DFT results

amorphous InGaZnO4, Zn atom (bonded to 4 O; 2.67 Å from the defect) at an O vacancy holding two H (charge +2; as one H on metal and a hydroxyl; the missing O was bonded to 3 In and 1 Zn; nearest metals In at 2.0 Å, In at 2.3 Å, In at 2.4 Å, Zn at 2.4 Å and Zn at 3.0 Å) | LAK on r2SCAN geometries (remark: such values missed their lab check; a learned potential made the glass; the sign means little, as η is near 1) | C_Q(⁶⁷Zn): 15.1 MHz